First-principles data

| formula | symmetry | system | method | remark | result |
|---|---|---|---|---|---|
| Y2Sc3N5 | C2/m | -1.5% biaxial strain in the (001) plane | PBEsol | - | strain energy 7.975 meV/atom; average in-plane normal stress (+ tensile, − compressive) -6.784 GPa |
| mercury zinc telluride (Hg2ZnTe3) | C2 | -0.5% [001] uniaxial strain | PBEsol | - | strain energy 0.091 meV/atom; longitudinal stress in uniaxial tension (+) or compression (−) -0.200 GPa |
| titanium niobium vanadium silicide (Ti2NbVSi8) | C222 | applied [010]–[100] shear of +6.75% | PET-MAD-S 1.6 (machine-learned potential) | - | strain energy 21.46 meV/atom; τ_shear 7.580 GPa |
| Cd5S2SeTe2 | R3m | -0.75% [0001] uniaxial strain | PBEsol | - | strain energy 0.302 meV/atom; longitudinal stress in uniaxial tension (+) or compression (−) -0.440 GPa |
| calcite-type GaBO3 | - | under biaxial strain of +1% in the (10-10) plane | PBEsol | - | strain energy 1.951 meV/atom; average in-plane normal stress (+ tensile, − compressive) 3.547 GPa |
| In2GaP3 | P3m1 | +0.5% biaxial strain in the (0001) plane | PET-OMat-S (machine-learned potential) | - | strain energy 0.512 meV/atom; average in-plane normal stress (+ tensile, − compressive) 0.664 GPa |
| SiGeC14 | Imm2 | +1.5% biaxial strain in the (001) plane | GFN1-xTB (tight binding) | - | strain energy 7.272 meV/atom; average in-plane normal stress (+ tensile, − compressive) 10.74 GPa |
| hexagonal Y2O3 | P-3m1 | under biaxial strain of +1% in the (10-10) plane | CHGNet 0.3.0 (machine-learned potential) | - | strain energy 0.263 meV/atom; average in-plane normal stress (+ tensile, − compressive) 0.388 GPa |
| CaF2-type CoSi2 | - | under biaxial strain of -1% in the (001) plane | PET-OMat-S (machine-learned potential) | - | strain energy 2.328 meV/atom; average in-plane normal stress (+ tensile, − compressive) -2.794 GPa |
| In5P4As | Imm2 | +3% [010] uniaxial strain | GFN1-xTB (tight binding) | - | strain energy 4.847 meV/atom; longitudinal stress in uniaxial tension (+) or compression (−) 1.938 GPa |
| intermetallic CoNi2Cu2 | R3m | +1% biaxial strain parallel to (0001), zero out-of-plane strain | SevenNet-l3i5 (machine-learned potential) | - | strain energy 3.277 meV/atom; average in-plane normal stress (+ tensile, − compressive) 4.536 GPa |
| barium aluminum silicide (Ba3Al2Si2) | Immm | +1% biaxial strain parallel to (001), zero out-of-plane strain | PET-OMAD-S (machine-learned potential) | - | strain energy 1.634 meV/atom; average in-plane normal stress (+ tensile, − compressive) 0.827 GPa |
| intermetallic Na9Sn4 | Cmcm | +3% biaxial strain parallel to (001), zero out-of-plane strain | PET-MAD-S 1.6 (machine-learned potential) | - | strain energy 8.102 meV/atom; average in-plane normal stress (+ tensile, − compressive) 1.456 GPa |
| intermetallic LiZrNbAg | Pmm2 | under biaxial strain of -1% in the (100) plane | PBEsol+D3(BJ)-ATM | doubtful | strain energy 1.912 meV/atom |
| potassium platinum bromide (K2PtBr4) | P4/mmm | +2.4% biaxial strain parallel to (001), zero out-of-plane strain | PET-OMat-S (machine-learned potential) | - | strain energy 3.157 meV/atom; average in-plane normal stress (+ tensile, − compressive) 0.543 GPa |
| cubic SnCsI3 | - | under biaxial strain of -0.8% in the (111) plane | PET-MAD-S 1.6 (machine-learned potential) | - | strain energy 0.401 meV/atom; average in-plane normal stress (+ tensile, − compressive) -0.168 GPa |
| C | Fd-3m | under biaxial strain of -0.75% in the (111) plane | non-SCC DFTB (tight binding) | - | strain energy 2.787 meV/atom; average in-plane normal stress (+ tensile, − compressive) -10.68 GPa |
| CdZn2Te3 | C2221 | +0.75% biaxial strain in the (100) plane | PET-OMAD-S+D3(BJ) (machine-learned potential) | - | strain energy 0.556 meV/atom; average in-plane normal stress (+ tensile, − compressive) 0.411 GPa |
| intermetallic TiMoCo6 | P-6m2 | under biaxial strain of +1.2% in the (0001) plane | MACE-MPA-0 (machine-learned potential) | - | strain energy 4.141 meV/atom; average in-plane normal stress (+ tensile, − compressive) 4.684 GPa |
| Zr6CN3 | R3 | +0.75% uniaxial strain along [0001] | PET-OMAD-S (machine-learned potential) | - | strain energy 0.900 meV/atom; longitudinal stress in uniaxial tension (+) or compression (−) 2.564 GPa |
| PtCu3Al4 | P4/mmm | +3% biaxial strain in the (001) plane, other dimensions held | PBEsol | doubtful | strain energy 18.64 meV/atom |
| magnesium zinc cadmium oxide (MgZnCd2O4) | Cmc21 | under biaxial strain of -2.4% in the (010) plane | CHGNet 0.3.0 (machine-learned potential) | - | strain energy 5.413 meV/atom; average in-plane normal stress (+ tensile, − compressive) -2.347 GPa |
| In2GaAl2N5 | R3m | +2.4% biaxial strain in the (0001) plane | PET-OMAD-S+D3(BJ) (machine-learned potential) | - | strain energy 14.60 meV/atom; average in-plane normal stress (+ tensile, − compressive) 7.587 GPa |
| corundum-type In2O3 | - | under biaxial strain of +3.6% in the (0001) plane | PET-OMAD-S+D3(BJ) (machine-learned potential) | - | strain energy 29.49 meV/atom; average in-plane normal stress (+ tensile, − compressive) 10.48 GPa |